First-principles data

rSCAN run on AlN [P-6m2, no. 187] finished: theoretical electronic band gap = 0.68 eV [measured: AlN (wurtzite, P63mc): band gap = 6.2 eV (298 K)]
GGA-PBEsol run on O3-NiO2, ε_biax = +2.4% in the (0001) plane finished: theoretical electronic band gap = 0.74 eV
GLLB-SC run on Mo2SSe3 [P2/m, no. 10], strained +1.5% in shear between [010] and [001] finished: theoretical electronic band gap = 1.26 eV
r2SCAN meta-GGA run on Pb2SnTiO6 [Pmm2, no. 25] finished: theoretical electronic band gap = 2.71 eV
HSE06@PBE run on HfBr4 [P-43m, no. 215] finished: theoretical electronic band gap = 5.25 eV
GGA-PBEsol run on Ti3Mo5N8 [Pmm2, no. 25], -1.5% [001] uniaxial strain finished: theoretical electronic band gap = 0.00 eV
r2SCAN meta-GGA run on Ge8Si7C [Cm, no. 8], uniaxial strain ∥ [001]: -2.4%, transverse dimensions constant finished: theoretical electronic band gap = 0.00 eV
PBE0 run on cubic GaAs, ε_biax = -0.75% in the (110) plane finished: theoretical electronic band gap = 1.52 eV [measured: unstrained GaAs (zincblende, F-43m): band gap = 1.43 eV]
GGA-PBEsol run on CdZn2HgSe2Te2 [Cmm2, no. 35], strained +6.75% in shear between [010] and [100] (remark: doubtful: the gap is so narrow that the bands may be crossed or inverted) finished: theoretical electronic band gap = 0.06 eV
GGA-PBE run on TiPt3SSe7 [Pm, no. 6], at p = 4 GPa finished: theoretical electronic band gap = 0.00 eV
AM05 run on tetragonal WSi2 [I4/mmm], +2.4% uniaxial strain along [110], other dimensions held finished: theoretical electronic band gap = 0.00 eV [measured: WSi2 (hexagonal, P6222): band gap = 0.4 eV (film, from temperature dependence of resistivity, resistivity versus temperature)]
DFT-LDA run on Hf2Nb2C3N [R3m], on the lattice of Hf2Zr2C3N finished: theoretical electronic band gap = 0.00 eV
HSE03 run on NaCu3O2 [R-3m, no. 166], at p = 2.5 GPa finished: theoretical electronic band gap = 2.50 eV
GW (G0W0 from PBE) run on antifluorite K2Se, ε_biax = -1.5% in the (001) plane finished: theoretical electronic band gap = 3.85 eV
mBJ run on ScInAlN3 [P3m1, no. 156], ε_biax = -2.25% in the (10-10) plane finished: theoretical electronic band gap = 2.63 eV
HSE06@PBE run on ferroelectric LiNbO3 [R3c, no. 161], strained +4.5% in shear between [1-100] and [0001] finished: theoretical electronic band gap = 5.35 eV [measured: unstrained LiNbO3 (R3c): band gap = 4.0 eV (approximate)]